DFT results

| Crystal | Symmetry | Case | Theory | Remark | Result |
|---|---|---|---|---|---|
| MgGeTeO6 | P312 | - | evGW0@r2SCAN | - | calculated smallest direct gap 6.186 eV |
| WAs$_2$ | C2/m, no. 12 | ε$_{biax}$ = +2.4% in the (100) plane | SCAN | - | volume 17.1 Å³/atom |
| Al$_2$Ti$_2$C$_3$ | C2/m, no. 12 | - | MACE-MPA-0 (machine-learned potential) | without LO-TO splitting | top optical phonon 730 cm-1 |
| SnNb$_3$Ge$_5$ | C2, no. 5 | - | HSE06 | - | energy of formation -0.33 eV/atom |